## amorphous In-Zn oxide (In:Zn = 1:2), O atom (bonded to 3 In and 1 Zn at 2.01 to 2.23 Å), defect-free, quenched sample 5
DFT-r2SCAN results
remark: such values missed their lab check; a learned potential made the glass
¹⁷O QCC (C_Q): 2.14 MHz
quadrupole asymmetry parameter η: 0.75

## amorphous Ga-Zn oxide (Ga:Zn = 2:1), O atom (bonded to 1 Ga and 3 Zn; 3.69 Å from the defect) at an O vacancy holding one H (charge +1; as H on metal; the missing O was bonded to 2 Ga and 1 Zn; nearest metals Ga at 2.1 Å, Zn at 2.4 Å, Ga at 2.5 Å, Ga at 2.6 Å and Zn at 3.2 Å)
DFT-r2SCAN results
remark: such values missed their lab check; a learned potential made the glass
¹⁷O QCC (C_Q): -1.38 MHz
quadrupole asymmetry parameter η: 0.66

## amorphous InGaZnO4, O atom (bonded to 2 In, 1 Ga and 1 Zn; 3.05 Å from the defect) at an O vacancy holding one H (charge -1; as H on metal; the missing O was bonded to 2 Ga and 1 Zn; nearest metals Ga at 1.5 Å, Ga at 1.5 Å, Zn at 2.0 Å, Zn at 3.8 Å and In at 3.8 Å)
HSE06 on r²SCAN geometries results
remark: such values missed their lab check; a learned potential made the glass; metals trap two of the electrons, and in HSE06 such forms are almost never as stable as charge +1
¹⁷O QCC (C_Q): 2.70 MHz

## a-InGaO (In:Ga = 1:2), O atom (bonded to 1 In and 2 Ga; 2.83 Å from the defect) at an O vacancy holding two H (charge 0; as two H on metals; the missing O was bonded to 2 Ga; nearest metals Ga at 1.7 Å, Ga at 1.9 Å, Ga at 2.6 Å, In at 3.4 Å and In at 3.5 Å)
HSE06 on r²SCAN geometries results
remark: such values missed their lab check; a learned potential made the glass; includes a lasting rearrangement of the glass
¹⁷O QCC (C_Q): 5.23 MHz

## amorphous phase of In-Ga-Zn-O with 2:3:1 cation stoichiometry, O atom (bonded to 1 In and 2 Ga; 3.24 Å from the defect) at an O vacancy (charge 0; the missing O was bonded to 2 Ga and 1 Zn; nearest metals Ga at 1.6 Å, Ga at 1.7 Å, Zn at 2.7 Å, Ga at 3.4 Å and Zn at 3.5 Å)
DFT-r2SCAN results
remark: such values missed their lab check; a learned potential made the glass
¹⁷O QCC (C_Q): 4.14 MHz
quadrupole asymmetry parameter η: 0.62

## a-InGaO (In:Ga = 1:5), O atom (bonded to 3 Ga; to 4 Ga without the defect; 2.50 Å from the defect) at interstitial H (charge -1; as a hydroxyl; nearest metals Ga at 2.5 Å, Ga at 2.5 Å, Ga at 2.6 Å, Ga at 2.6 Å and Ga at 3.0 Å)
LAK on r²SCAN geometries results
remark: such values missed their lab check; a learned potential made the glass; metals trap two of the electrons, and in HSE06 such forms are almost never as stable as charge +1
¹⁷O QCC (C_Q): 4.24 MHz

## amorphous phase of In-Ga-Zn-O with 1:3:2 cation stoichiometry, O atom (bonded to 1 In, 1 Ga and 2 Zn; 3.64 Å from the defect) at an O vacancy holding two H (charge +2; as one H on metal and a hydroxyl; the missing O was bonded to 2 Ga and 2 Zn; nearest metals Zn at 1.5 Å, Ga at 1.9 Å, Zn at 2.2 Å, Ga at 2.3 Å and Ga at 3.3 Å)
LAK on r²SCAN geometries results
remark: such values missed their lab check; a learned potential made the glass
¹⁷O QCC (C_Q): 3.39 MHz

## amorphous phase of In-Ga-Zn-O with 2:1:3 cation stoichiometry, O atom (bonded to 2 In, 1 Ga and 1 Zn; 2.83 Å from the defect) at an O vacancy holding one H (charge +1; as H on metal; the missing O was bonded to 2 In and 1 Ga; nearest metals In at 2.1 Å, In at 2.3 Å, Ga at 2.7 Å, Zn at 3.0 Å and Ga at 3.2 Å)
LAK on r²SCAN geometries results
remark: such values missed their lab check; a learned potential made the glass; includes a lasting rearrangement of the glass
¹⁷O QCC (C_Q): -3.25 MHz

## a-InZnO (In:Zn = 2:1), O atom (bonded to 3 In and 1 Zn; 2.26 Å from the defect) at interstitial H (charge -1; as a hydroxyl; nearest metals Zn at 2.4 Å, Zn at 2.5 Å, Zn at 2.5 Å, Zn at 2.6 Å and In at 3.0 Å)
HSE06 on r²SCAN geometries results
remark: such values missed their lab check; a learned potential made the glass; it may ionize in a larger cell; metals trap two of the electrons, and in HSE06 such forms are almost never as stable as charge +1
¹⁷O QCC (C_Q): 4.89 MHz

## a-GaZnO (Ga:Zn = 1:1), O atom (bonded to 2 Ga and 1 Zn at 1.86 to 1.93 Å), pristine structure from quench run 7
DFT-r2SCAN results
remark: such values missed their lab check; a learned potential made the glass
¹⁷O QCC (C_Q): 4.93 MHz
quadrupole asymmetry parameter η: 0.28

## a-InGaO (In:Ga = 3:1), O atom (bonded to 3 In and 1 Ga; 3.84 Å from the defect) at interstitial H (charge -1; as H on metal; nearest metals Ga at 1.7 Å, In at 2.3 Å, Ga at 2.9 Å, Ga at 3.2 Å and In at 3.3 Å)
DFT-r2SCAN results
remark: such values missed their lab check; a learned potential made the glass; usually not the lowest form at this charge
¹⁷O QCC (C_Q): -1.60 MHz
quadrupole asymmetry parameter η: 0.83

## amorphous phase of In-Ga-Zn-O with 1:4:1 cation stoichiometry, O atom (bonded to 3 Ga; 2.85 Å from the defect) at an O vacancy (charge 0; the missing O was bonded to 1 In and 2 Ga; nearest metals Ga at 1.3 Å, In at 1.9 Å, Ga at 2.0 Å, Zn at 3.3 Å and Ga at 3.4 Å)
HSE06 on r²SCAN geometries results
remark: such values missed their lab check; a learned potential made the glass
¹⁷O QCC (C_Q): 5.98 MHz

## a-InGaO (In:Ga = 2:1), O atom (bonded to 3 In and 1 Ga; 3.12 Å from the defect) at interstitial H (charge +1; as a hydroxyl; nearest metals In at 2.5 Å, In at 2.6 Å, Ga at 2.6 Å, In at 3.0 Å and In at 3.3 Å)
DFT-r2SCAN results
remark: such values missed their lab check; a learned potential made the glass
¹⁷O QCC (C_Q): -1.85 MHz
quadrupole asymmetry parameter η: 0.64

## amorphous phase of In-Ga-Zn-O with 1:2:1 cation stoichiometry, O atom (bonded to 2 Ga and 1 Zn; 3.97 Å from the defect) at interstitial H (charge -1; as a hydroxyl; nearest metals Ga at 2.4 Å, Ga at 2.5 Å, In at 3.1 Å, Ga at 3.3 Å and Ga at 3.3 Å)
DFT-r2SCAN results
remark: such values missed their lab check; a learned potential made the glass; metals trap two of the electrons, and in HSE06 such forms are almost never as stable as charge +1; includes a lasting rearrangement of the glass
¹⁷O QCC (C_Q): 5.09 MHz
quadrupole asymmetry parameter η: 0.56

## amorphous phase of In-Ga-Zn-O with 1:3:6 cation stoichiometry, O atom (bonded to 2 Ga and 1 Zn; 3.55 Å from the defect) at an O vacancy holding one H (charge -1; as H on metal; the missing O was bonded to 1 In, 1 Ga and 2 Zn; nearest metals Zn at 1.5 Å, Ga at 1.7 Å, Zn at 2.0 Å, In at 2.6 Å and Ga at 3.5 Å)
HSE06 on r²SCAN geometries results
remark: such values missed their lab check; a learned potential made the glass; metals trap two of the electrons, and in HSE06 such forms are almost never as stable as charge +1
¹⁷O QCC (C_Q): 5.13 MHz

## amorphous phase of In-Ga-Zn-O with 10:1:1 cation stoichiometry, O atom (bonded to 3 In at 2.06 to 2.11 Å), pristine structure from quench run 7
DFT-r2SCAN results
remark: such values missed their lab check; a learned potential made the glass
¹⁷O QCC (C_Q): 3.42 MHz
quadrupole asymmetry parameter η: 0.73

## amorphous phase of In-Ga-Zn-O with 2:1:1 cation stoichiometry, O atom (bonded to 1 In, 1 Ga and 1 Zn; 3.23 Å from the defect) at interstitial H (charge -1; as a hydroxyl; nearest metals In at 2.4 Å, Ga at 2.5 Å, In at 2.8 Å, In at 2.8 Å and In at 3.2 Å)
DFT-r2SCAN results
remark: such values missed their lab check; a learned potential made the glass; it may ionize in a larger cell; metals trap two of the electrons, and in HSE06 such forms are almost never as stable as charge +1; includes a lasting rearrangement of the glass
¹⁷O QCC (C_Q): -5.27 MHz
quadrupole asymmetry parameter η: 0.83

## a-GaZnO (Ga:Zn = 5:1), O atom (of a hydroxyl; neighbours Ga at 1.96 Å (which has 4 O), Ga at 2.04 Å (5 O); H at 0.966 Å; 0.97 Å from the defect) at interstitial H (charge -1; as a hydroxyl; nearest metals Ga at 2.5 Å, Zn at 2.5 Å, Ga at 2.6 Å, Ga at 2.7 Å and Ga at 2.9 Å)
DFT-r2SCAN results
remark: such values missed their lab check; a learned potential made the glass; metals trap two of the electrons
¹⁷O QCC (C_Q): -6.41 MHz
quadrupole asymmetry parameter η: 0.86

## amorphous phase of In-Ga-Zn-O with 1:1:4 cation stoichiometry, O atom (bonded to 2 In and 2 Zn; 2.93 Å from the defect) at interstitial H (charge +1; as a hydroxyl; nearest metals Zn at 2.4 Å, In at 2.5 Å, Zn at 2.5 Å, In at 2.6 Å and Zn at 2.7 Å)
LAK on r²SCAN geometries results
remark: such values missed their lab check; a learned potential made the glass; includes a lasting rearrangement of the glass
¹⁷O QCC (C_Q): -2.74 MHz

## amorphous phase of In-Ga-Zn-O with 3:2:1 cation stoichiometry, O atom (bonded to 4 In; 3.67 Å from the defect) at interstitial H (charge +1; as a hydroxyl; nearest metals Ga at 2.3 Å, Zn at 2.5 Å, Ga at 2.7 Å, In at 2.7 Å and Ga at 3.0 Å)
LAK on r²SCAN geometries results
remark: such values missed their lab check; a learned potential made the glass
¹⁷O QCC (C_Q): 3.80 MHz

## a-InZnO (In:Zn = 5:1), O atom (bonded to 2 In and 1 Zn; to 3 In and 1 Zn without the defect; 3.67 Å from the defect) at interstitial H (charge +1; as a hydroxyl; nearest metals In at 2.6 Å, In at 2.6 Å, In at 2.6 Å, In at 2.8 Å and Zn at 2.8 Å)
LAK on r²SCAN geometries results
remark: such values missed their lab check; a learned potential made the glass; includes a lasting rearrangement of the glass
¹⁷O QCC (C_Q): 5.08 MHz

## amorphous Ga-Zn oxide (Ga:Zn = 1:2), O atom (bonded to 2 Ga and 1 Zn; 3.12 Å from the defect) at an O vacancy holding one H (charge -1; as H on metal; the missing O was bonded to 1 Ga and 3 Zn; nearest metals Zn at 1.3 Å, Ga at 1.7 Å, Zn at 2.0 Å, Zn at 2.1 Å and Zn at 3.2 Å)
HSE06 on r²SCAN geometries results
remark: such values missed their lab check; a learned potential made the glass; it may ionize in a larger cell; metals trap two of the electrons, and in HSE06 such forms are almost never as stable as charge +1
¹⁷O QCC (C_Q): -3.95 MHz

## a-InZnO (In:Zn = 1:3), O atom (neighbours Zn at 1.95 Å (which has 4 O), Zn at 1.97 Å (4 O), Zn at 2.14 Å (4 O), In at 2.19 Å (5 O); 2.58 Å from the defect) at interstitial H (charge -1; as H on metal; nearest metals Zn at 1.7 Å, Zn at 1.8 Å, Zn at 2.4 Å, Zn at 3.0 Å and Zn at 3.3 Å)
DFT-r2SCAN results
remark: such values missed their lab check; a learned potential made the glass; it may ionize in a larger cell; usually not the lowest form at this charge
¹⁷O QCC (C_Q): 2.50 MHz
quadrupole asymmetry parameter η: 0.35

## non-crystalline Ga2O3, O atom (bonded to 3 Ga; 3.93 Å from the defect) at interstitial H (charge +1; as a hydroxyl; nearest metals Ga at 2.4 Å, Ga at 2.4 Å, Ga at 2.6 Å, Ga at 2.7 Å and Ga at 3.4 Å)
LAK on r²SCAN geometries results
remark: such values missed their lab check; a learned potential made the glass
¹⁷O QCC (C_Q): 5.59 MHz